Computed values

At the HSE03 level, HfMoSn2S8 (C2/m) (under 0.5 GPa pressure) shows a mean atomic volume of 22.9 Å³ per atom.
At the DD-RSH-CAM level, reidite (ZrSiO4) (I41/a) shows a calculated minimum vertical band gap of 7.634 eV.
At the PBEsol level, ordered AlP0.5As0.5 (Pmc2_1) (uniaxial [100] strain of +0.5%) (remark: without LO-TO splitting) shows a highest Γ-point phonon frequency of 422 cm^-1.
At the PBEsol level, YGa4AlN6 (P3m1) shows a mean atomic volume of 12.2 Å³ per atom.